{"formula": "adsorbate-free rutile-type SnO2(110)", "case": "reaction Sn* + 4 CH3COOH(g) → Sn vacancy holding 4 H + Sn(CH3COO)4(g) at a top Sn atom (originally bonded to 5 O), simulation cell with a 1.29 nm² cross-section parallel to the surface", "xc": "ωB97M-V//r2SCAN+rVV10", "remark": "r2SCAN+rVV10 missed its lab check on which materials etch; sensitive to the slab's thickness", "overall reaction energy per removed atom [eV]": -2.13}
{"formula": "clean monoclinic HfO2(-111) surface", "case": "surface Hf atom (bonded to 6 O, and to C of the adsorbate; 1.4 Å below the adsorbate-free surface's top heavy atom) beside intact adsorbed acetylacetone (enol), θ = 0.76 nm⁻²", "xc": "HSE06 ΔSCF on r2SCAN+rVV10 geometries", "remark": "its lab check passed, but had no case like this; at best metastable, as a reacted form is lower; less sure for a transition metal in a compound", "binding energy offset of the hafnium 4f7/2 photoemission peak from the substrate's own peak [eV]": 0.02}
{"formula": "hydroxylated α-Al2O3(0001), with 15.3 bridging OH per nm²", "case": "F atom (in F5W; bonded to W) of the adsorbed product of the step O-H* + WF6 → O-WF5* + HF, coverage 0.73 per nm²", "xc": "r2SCAN ΔSCF on r2SCAN+rVV10 geometries", "remark": "not checked against measurements; the product may have lower forms", "F 1s BE shift, initial-state part (reference: F bonded to W in gas-phase WF6) [eV]": -3.47}
{"formula": "gallium nitride (GaN)", "case": "Na incorporated on the Ga sublattice (Na(Ga)), overall spin moment 2 μB when the defect charge is 0, 1 μB when it is -1", "xc": "HSE06", "(−/0) level relative to the valence band maximum [eV]": 0.86, "(−/0) level's depth below the conduction band minimum [eV]": 2.35}
{"formula": "the reaction Rh(CH2CCH2)* → Rh* + CH2CCH2* on Si-terminated MnP-type RhSi(011) (axes b < a < c)", "xc": "r2SCAN+rVV10//rev-vdW-DF2", "remark": "this method puts whole depositions too far uphill", "ΔE_r (each adsorbed species calculated separately) [eV]": 0.58}
{"formula": "the reaction AlH(CH3)2* + IrF6* → AlH(CH3)2F* + IrF5* on Al/Ir-terminated IrAl(110)", "xc": "harmonic transition-state theory on RPBE//rev-vdW-DF2", "remark": "a bond is so stretched that an adsorbate may be little more than its pieces; the barrier may be far too high, as the path may not begin at the reactant's lowest pose; the saddle is mainly another motion than the bond's breaking; further bonds break past the saddle", "log10(k_rev/s⁻¹) at 300 °C, per site at unit coverages": -18.3}
{"formula": "H-terminated Si(100)-(2×1) (one H per dimer atom)", "case": "band of the antisymmetric deformation of CH3 bonded to C (2 modes per cell) at the reacting site after the step Si-H* + Si(nPr)Cl3 → Si-Si(nPr)Cl2* + HCl, cell covering 1.2 square nanometres", "xc": "PBEsol", "remark": "not checked against measurements; the product may have lower forms", "absolute IR intensity A per cell (E-field perpendicular to the surface) [km/mol]": 6.1}
{"formula": "tetragonal polymorph of Hf0.5Zr0.5O2 (P42/nmc) with 12.5% of its cation sites taken by Y and 12.5% by Nb", "case": "fully relaxed, single Hf12Zr12Y4Nb4O64 SQS", "xc": "HSE06", "remark": "not checked against measurements", "direction-averaged optical permittivity": 4.60}
{"formula": "gas-phase reaction AlH2(Me-amd) → AlH2(CH3) + CH3NCNCH3", "case": "Me-amd: N,N'-dimethylacetamidinate", "xc": "rev-vdW-DF2//PBE0-D3(BJ)", "remark": "not checked against measurements", "heat of reaction, ΔH, at 298 K [kJ mol⁻¹]": 255.2}
{"formula": "hydrogen interstitial (H_i) in amorphous Ga-Zn oxide with Ga:Zn = 5:1", "case": "N = 174 atoms, sample 3", "xc": "DD-PBE0", "remark": "a learned potential made the glass; the activation energy is too high, to judge by measurements", "macroscopic migration barrier, highest saddle on the easiest long-range path minus deepest-site energy, q = +1 [eV]": 1.50}
{"formula": "polar o-phase of Hf0.5Zr0.5O2 (Pca2_1) with Sn substituting 6.25% of the cations and 1.56% of the O sites left vacant without charge compensation", "case": "unstressed, one Hf15Zr15Sn2O63 special quasi-random structure, single-domain, long axis labelled 1, positive 3 along the polarization relative to the fluorite parent phase", "xc": "r²SCAN", "remark": "not checked against measurements", "elastic tensor component C44 [GPa]": 85, "elastic tensor component C55 [GPa]": 77, "elastic tensor component C66 [GPa]": 115}
{"formula": "the reaction Mo((CH3)3CN)2(N(CH3)2)2* → Mo((CH3)3CN)2(CH3NCH2)(N(CH3)2)* + H* on Mo(110) precovered with 4.6 H per nm²", "case": "1.75 nm² cell", "xc": "rev-vdW-DF2", "carbon-hydrogen distance in the activated complex (bond being broken) [Å]": 1.60, "abs(ν_imag) at the TS, rigid slab [cm-1]": 924, "Q_ads^TS (Bader, net) [e]": -1.78, "ΔE_ZPE‡ for the forward reaction [eV]": -0.16}
{"formula": "the gas-phase dissociative electron attachment e⁻ + Hthd → (CH3)3CC(OH)CHCO + tBu⁻", "case": "parent molecule: 2,2,6,6-tetramethyl-3,5-heptanedione (enol)", "xc": "B2GP-PLYP-D3(BJ)//ωB97X-D3(BJ)", "remark": "not checked against measurements", "thermodynamic energy threshold E_thr at 0 K [eV]": 3.64}
{"formula": "monoclinic zirconia", "sg": "P21/c", "case": "N at an interstitial site (N(i)), charge -2, spin 1/2, about C1 symmetry, nucleus: O with 4 Zr at 2.14 to 2.28 Å, 2.89 Å from the atom with the most spin", "xc": "r2SCAN on HSE06 geometries", "remark": "this charge is never the stable one; in a test radical the isotropic part was over 25% off the all-electron value", "a_iso(¹⁷O) [MHz]": -4.65, "electron–nuclear dipolar coupling constant T for ¹⁷O (A∥ = A_iso + 2T) [MHz]": -1.70}
{"formula": "amorphous-phase In2O3", "case": "O atom (bonded to 4 In; 3.50 Å from the defect) at interstitial H (charge -1; as H on metal; nearest metals In at 1.8 Å, In at 2.0 Å, In at 2.5 Å, In at 3.3 Å and In at 3.7 Å)", "xc": "LAK on r2SCAN geometries", "remark": "such values missed their lab check; a learned potential made the glass; usually not the lowest form at this charge; the sign means little, as η is near 1", "electric quadrupole coupling constant C_Q of the O-17 nucleus [MHz]": 1.80}
{"formula": "oxygen vacancy in amorphous In–Ga–O (In:Ga = 1:1)", "xc": "r²SCAN", "remark": "a learned potential made the glass; not checked against measurements; the RPA puts such levels lower in energy", "std. dev. over samples of the +2/0 transition energy level, most stable site for each charge [eV]": 0.11}
{"formula": "shorted parallel-plate capacitor made of (0001)-oriented WZ Zn0.67Mg0.33O and (111)-oriented, nitrogen-terminated NbN electrodes", "case": "film thickness 8 cation planes, less abundant cation ordered in zigzag chains, rock-salt-structured NbN strained in-plane to match the film, atomically sharp interfaces, single-domain state", "xc": "PBEsol on r2SCAN+rVV10 geometries", "remark": "the same calculation in r2SCAN+rVV10 missed its lab check; an electrode reconstructed; a band edge is near the Fermi level in r2SCAN+rVV10, so carriers may spill into the film; includes any change in the interface's bonding", "n-type Schottky barrier for P away from the electrode relative to P toward it [eV]": -0.17}
{"formula": "transition-state structure for vapor-phase formation of HF and Si(OSiH3)3(SCH2CH3) from CH3CH2SH and SiF(OSiH3)3", "case": "singlet path; second reactant: a molecular model of a fluoride; surface modeled: silica", "xc": "ωB97X-D3(BJ)", "breaking hydrogen–sulfur bond distance [Å]": 1.45, "Mayer bond order of the breaking H–S bond": 0.73, "breaking silicon–fluorine bond distance [Å]": 2.14, "Mayer bond order of the breaking Si–F bond": 0.38, "r_H–F (forming bond) [Å]": 1.39, "Mayer bond order of the developing hydrogen–fluorine bond": 0.21}
{"formula": "the reaction MoCl5* + SiCl3* → MoCl4* + SiCl4* on Si-terminated Mo3Si(110)", "xc": "optB88-vdW//rev-vdW-DF2", "remark": "the same calculation in rev-vdW-DF2 missed its lab check; the top lies below the separated reactants or products", "activation energy relative to the separately adsorbed reactants [eV]": 0.61}
{"formula": "amorphous mixed oxide of indium, gallium and zinc in the atomic proportions 4:1:1", "case": "O atom (bonded to 2 In, 1 Ga and 1 Zn; 3.74 Å from the defect) at interstitial H (charge +1; as a hydroxyl; nearest metals In at 2.6 Å, Zn at 2.6 Å, In at 2.7 Å, In at 2.8 Å and Ga at 3.2 Å)", "xc": "LAK on r2SCAN geometries", "remark": "such values missed their lab check; a learned potential made the glass", "electric quadrupole coupling constant C_Q of the O-17 nucleus [MHz]": 1.85}
{"formula": "pristine Ir(111)", "case": "S atom (bonded to 2 O, and to 2 Ir of the surface) of intact adsorbed SO2, θ = 0.98 nm⁻²", "xc": "PBEsol ΔSCF on r2SCAN+rVV10 geometries", "S 2p3/2 core-level binding energy relative to E_F (calibrated against one experimental peak) [eV]": 165.10}
{"formula": "the gas-phase ion-pair formation e⁻ + Si(CF3)F2 → Si(CF3)F⁺ + F⁻ + e⁻", "xc": "CCSD(T)//ωB97X-D3(BJ)", "remark": "not checked against measurements", "thermodynamic energy threshold E_thr at 0 K [eV]": 11.50}
{"formula": "short-circuited RhAl(110)/wurtzite AlN(0001)/RhAl(110) capacitor", "case": "8 cation layers, CsCl-type RhAl pseudomorphic to the film, single ferroelectric domain, abrupt junctions", "xc": "RPBE on r2SCAN+rVV10 geometries", "remark": "the same calculation in r2SCAN+rVV10 missed its lab check; the electrode is strained by up to 6.4%; sensitive to the k-mesh; includes any change in the interface's bonding", "n-type Schottky barrier for P away from the electrode relative to P toward it [eV]": 0.15}
{"formula": "cobalt disilicide (CoSi2)", "sg": "Fm-3m", "case": "free-standing (111) nanofilm (thickness 4.91 nm), conduction along [10-1] at 300 K, partitioned by atomic-sphere projection weights, slab of 48 atomic layers cleaved to leave Si 0.77 Å above the underlying Co plane on each face", "xc": "r²SCAN", "proportion of the total ballistic conductance G_bal in atomic plane 1 from the top (a plane of silicon) [%]": 1.2, "proportion of the total ballistic conductance G_bal in atomic plane 2 from the top (a plane of cobalt) [%]": 6.2, "proportion of the total ballistic conductance G_bal in atomic plane 3 from the top (a plane of silicon) [%]": 0.8, "proportion of the total ballistic conductance G_bal in atomic plane 4 from the top (a plane of silicon) [%]": 0.7, "proportion of the total ballistic conductance G_bal in atomic plane 5 from the top (a plane of cobalt) [%]": 4.9, "proportion of the total ballistic conductance G_bal in atomic plane 6 from the top (a plane of silicon) [%]": 0.7}
{"formula": "amorphous Si3N4 surface with 4.3 NH2 nm⁻² and 4.3 NH nm⁻²", "case": "reaction C2F3O2* + H* → CHF3 + CO2* at a full inhibitor layer of CF3COOH (bound by CF3COOH + NH2* → C2O2F3* + NH3; 3.4 per nm²), cell footprint 1.16 nm²", "xc": "transition-state theory on optB88-vdW//r2SCAN+rVV10", "remark": "r2SCAN+rVV10 missed its lab check on layers' densities and losses; its edge-sharing tetrahedra may be unusually reactive; one patch of a glass that a learned potential made; the slab has a lower form", "Arrhenius E_a of the forward reaction at 250 °C [eV]": 2.66, "decadic logarithm of the rate constant for the forward step in s⁻¹ at 250 °C": -11.9, "log10(k_rev/s⁻¹) at 250 °C": -16.3, "−k_B d ln k_des/d(1/T) of the gaseous product at 250 °C [eV]": 0.42, "log10 of the first-order rate constant for desorption of the gaseous product in s⁻¹ at 250 °C": 11.3}
{"formula": "copper disulfide (CuS2)", "sg": "Pnnm", "case": "r²SCAN geometry, c < a < b setting", "xc": "HSE06 + Boltzmann transport with a constant mean free path", "remark": "the same calculation in r2SCAN missed its lab check", "single-band carrier concentration at 295 K from the absolute value of the mean R_H [×10²² cm⁻³]": 3.59, "Hall mobility per nm of mean free path at 295 K [cm² V⁻¹ s⁻¹]": 1.43}
{"formula": "one W atom on a free-standing GaSe monolayer missing one Se atom from its upper face", "case": "at the top of the penetration barrier", "xc": "r2SCAN+rVV10", "Δz from the sheet mid-plane (positive upward) [Å]": -3.72, "Bader charge of W [e]": 0.81, "site-projected moment of W (Hirshfeld scheme) [μ_B]": 3.46, "net spin moment [μ_B]": 4, "shortest W-Se distance [Å]": 2.40, "energy cost of deforming the sheet [eV]": 2.88}
{"formula": "gaseous MoCp(CO)", "case": "name: carbonyl(cyclopentadienyl)molybdenum", "xc": "ωB97M-V//ωB97X-D3(BJ)", "remark": "a ground state's spin is unsure", "Mo 4d weight in the hole orbital created by vertical ionization [%]": 72, "C 2p weight in the hole orbital created by vertical ionization [%]": 14, "O 2p weight in the hole orbital created by vertical ionization [%]": 10, "RMS radius of the vertically ionized orbital [Å]": 1.7}
{"formula": "rutile germanium dioxide", "case": "Ge monovacancy (V(Ge)), charge -3, spin 1/2, about C1 symmetry, nucleus: O with 3 Ge at 1.87 to 1.91 Å, 2.67 Å from the atom with the most spin", "xc": "r2SCAN on HSE06 geometries", "¹⁷O nuclear quadrupole coupling e²Qq/h [MHz]": 7.33, "net spin within the atom's Voronoi cell [electrons]": 0.020}
{"formula": "diffusion of the Al self-interstitial along the Σ7 (321)[-111] symmetric tilt grain boundary in CsCl-type RuAl", "xc": "r²SCAN", "remark": "not checked against measurements; a path might leave an antisite behind; may depend on the cell's width; the defect's lowest form includes an antisite, and might come apart", "migration barrier along the easiest direction, referenced to bulk [eV]": 0.51, "migration barrier in the easiest direction minus the bulk's, plus the segregation energy [eV]": -3.39}
{"formula": "H2 on Rh(111) with 11.9 preadsorbed O atoms per nm²", "case": "1.01 nm² of surface per periodic cell", "xc": "RPBE//rev-vdW-DF2", "remark": "the same calculation in rev-vdW-DF2 missed its lab check on clean surfaces; it may split as it lands", "weakening of adsorption relative to the clean surface (positive if weaker) [eV]": 0.34}
{"formula": "Ru(0001) with adsorbed CH3CHCH", "xc": "rev-vdW-DF2", "remark": "this method missed its lab check", "ΔE_f [CH4(g)/H2(g) reference] [eV]": 1.63}